Computed values

reaction MoH2Cp2* → MoHCp2* + H* on Mo(110) precovered with 4.6 H per nm², periodic surface cell of 1.75 square nanometres by rev-vdW-DF2 (remark: this method missed its lab check on clean surfaces' barriers; the clean surface's value is doubtful) -> transition-state destabilisation relative to the clean surface, both energies referenced to the gas (positive = less stable) 0.03 eV
reaction Ru(EtCp)2* → Ru(EtCp)* + (EtCp)* on Ru(0001) precovered with 0.6 (EtCp) per nm², periodic surface cell of 1.59 square nanometres by r²SCAN+rVV10//rev-vdW-DF2 (remark: the same calculation in rev-vdW-DF2 missed its lab check on clean surfaces' barriers; the clean surface's value is doubtful; DFT didn't follow the whole path) -> transition-state destabilisation relative to the clean surface, both energies referenced to the gas (positive = less stable) -0.08 eV